compound; space group; system; functional; remark; compression modulus [GPa]; experiment
CuAu-ordered GaP0.5As0.5; -; -; GFN1-xTB (tight binding); -; 63; -
HfMoCN; P3m1; 1 + 1 superlattice; GGA-PBE; -; 247; -
SnGeSi4; Pmma; 2 + 2 superlattice; GGA-PBEsol; -; 77; -
B2 LiMg; -; -; GGA-PBE; -; 26; -
AsIn6PSb4; P3m1; 1:1 superlattice; PET-OMAD-S (machine-learned potential); -; 46; -
Mg3AsP; P-3m1; 2 + 2 superlattice; GGA-PBEsol; -; 60; -
tungsten digermanide (WGe2); I4/mmm; -; GGA-PBE; -; 172; -
CHf2N3Zr2; C2/m; 2:2 superlattice; PET-OMAD-S (machine-learned potential); -; 242; -
TiWC (titanium tungsten carbide); P3m1; -; MACE-MPA-0 (machine-learned potential); -; 262; -
Al2AsP; R3m; 2 + 2 superlattice; GFN1-xTB (tight binding); -; 68; -
ordered ZnSe0.25S0.25Te0.5; P3m1; 1:1 superlattice; Stillinger-Weber (force field); -; 87; -
ZrTiCr2N4; P4/mmm; 1 + 1 superlattice; PET-OMat-S (machine-learned potential); -; 191; -
ordered Mo0.5W0.5SSe0.75Te0.25; Pm; 1:1 superlattice; GFN1-xTB (tight binding); doubtful: it relaxed to a cell whose proportions differ from the given one's by over 8%; 60; -
CdHgZn2Se2Te2; Pmm2; 1 + 1 superlattice; PET-OMat-S+D3(BJ) (machine-learned potential); -; 48; -
Cs2SnGeI4Br2; Pmmm; 1 + 1 superlattice; PET-OMat-S (machine-learned potential); -; 15; -
Ag4TiSe4 (silver titanium selenide); I-42m; -; PET-MAD-S 1.6 (machine-learned potential); -; 44; -
GeSiW; Cmme; 2:2 superlattice; PET-MAD-S 1.6 (machine-learned potential); -; 189; -
ordered HfSn0.5Si0.5O4; Pc; 2:2 superlattice; SevenNet-l3i5+D3(BJ) (machine-learned potential); -; 207; -
I2SSb2Te; Pmn21; -; PET-MAD-S 1.6+D3(BJ) (machine-learned potential); -; 20; -
Co2Fe2Ni2PdPt; Pmmm; 1:1 superlattice; EAM (force field); -; 167; -
ordered Rb0.5K0.5Cl; P4/mmm; 1:1 superlattice; r2SCAN+D3(BJ); -; 24; Rb0.5K0.5Cl (alloy, rock salt, Fm-3m): bulk modulus = 16.9 GPa (300 K, adiabatic, from single-crystal constants, resonance)
GeHfO8Si2; Pmm2; 2:2 superlattice; MACE-MPA-0 (machine-learned potential); -; 234; -
S3SnTeZr; P1; 1:1 superlattice; PET-OMAD-S (machine-learned potential); -; 11; -
Ti-Fe-Ni-Sn compound Ti2FeNiSn2; P-4m2; 1:1 superlattice; PET-OMat-S (machine-learned potential); -; 113; -